Computed values

otherwise H-covered Si(110), band of the Ge-Si stretch of SiH2 bonded to Cl and Ge (mixed with the motion of the slab's own bonds; one mode per cell) at the reacting site before the step SiH2Cl* → SiH* + HCl(g) (at two bonded surface atoms (Ge-SiH2Cl and Ge-H)), 1.3 nm² cell; r²SCAN+rVV10 (remark: not checked against measurements; this method's intensities are noisy on Si and Ge, and weak ones by twofold or more; less sure, as it couples to atoms that were held); I_IR per cell (E ⊥ surface): 0.0 km/mol
CHNC(CH3)NC/Ru(0001) adsorption system; r²SCAN+rVV10//rev-vdW-DF2 (remark: the same calculation in rev-vdW-DF2 missed its lab check); formation energy (gas-phase references: CH4, NH3, H2): 4.88 eV